{"formula": "gallium substituting for hafnium near the interface of amorphous HfO₂ on amorphous InGaZnO₄", "case": "a-HfO₂ side, 0.6 Å from interface 2, site with 8 O nearest neighbors", "xc": "r2SCAN", "remark": "one site in one model; a metastable level in HSE06; the glass itself may hold the carrier; involves a charge at which the stack's own anions bond to each other; the same calculation in HSE06 missed its lab check", "transition level above valence band of amorphous InGaZnO4 (+1/0) [eV]": 0.60}
{"formula": "carbon substituting for oxygen near the interface of amorphous Al₂O₃ on amorphous InGaZnO₄", "case": "distance from interface 2 into the amorphous InGaZnO₄: 0.1 Å", "xc": "TASK", "remark": "one site in one model; a metastable level in HSE06; includes a wider rearrangement of the stack; an unsure charge correction; its depth differs with its charge; the same calculation in HSE06 missed its lab check", "transition level above valence band of amorphous InGaZnO4 (+2/+1) [eV]": 1.03}